Computed values

Q: What does r²SCAN give for HfW(310) surface in Pm-3m, no. 221?
A: The surface energy is 2.29 J/m2.

Q: What does r²SCAN+rVV10 give for Au$_{4}$InSb$_{3}$(110) surface in Cmmm, no. 65 (remark: perhaps lowered by a distortion)?
A: The surface energy is 0.73 J/m2.

Task: estimate the r²SCAN result for Zr$_{5}$Al$_{3}$N(11-21) surface in P6$_{3}$/mcm, no. 193.
Answer: surface energy 1.92 J/m2

Task: estimate the r²SCAN result for MnFeSi$_{2}$(210) surface in P2$_{1}$, no. 4.
Answer: surface energy 1.91 J/m2

Task: estimate the r²SCAN result for CoNi$_{3}$Si$_{8}$(221) surface in Pm-3m, no. 221 (non-spin-polarized).
Answer: surface energy 1.49 J/m2

Task: estimate the r²SCAN result for Ta$_{4}$MoMn(103) surface in P4/mmm, no. 123 (non-spin-polarized).
Answer: surface energy 2.82 J/m2

Task: estimate the r²SCAN result for Mo$_{3}$Al$_{2}$Si$_{4}$(001) surface in C2, no. 5.
Answer: surface energy 2.13 J/m2

Task: estimate the r²SCAN+rVV10 result for the (33-1) surface of MgHg2Te3 in Cc.
Answer: surface energy 0.32 J/m2

Task: estimate the r²SCAN+rVV10 result for NaZnSb$_{2}$(013) surface in Pmmn, no. 59.
Answer: surface energy 0.46 J/m2

Task: estimate the GGA-PBEsol result for the (0001) surface of HgBi2 in P-3m1 (remark: perhaps lowered by a distortion).
Answer: surface energy 0.35 J/m2

Q: What does r²SCAN give for ZrFe$_{3}$(02-21) surface in R-3m, no. 166?
A: The surface energy is 2.34 J/m2.

Q: What does r²SCAN give for the (110) surface of CoGa4Al in I4/mcm (no spin)?
A: The surface energy is 0.96 J/m2.

Q: What does r²SCAN+rVV10 give for In$_{7}$GaAs$_{8}$(100) surface in F-43m, no. 216?
A: The surface energy is 0.88 J/m2.

Task: estimate the r²SCAN result for Mg$_{3}$SeS$_{2}$(33-1) surface in Cc, no. 9.
Answer: surface energy 0.63 J/m2

Q: What does r²SCAN+rVV10 give for the (201) surface of RbAuTe2 in P4/mbm?
A: The surface energy is 0.34 J/m2.

Task: estimate the r²SCAN result for RbIr$_{4}$Sb$_{12}$(310) surface in Im-3, no. 204.
Answer: surface energy 0.87 J/m2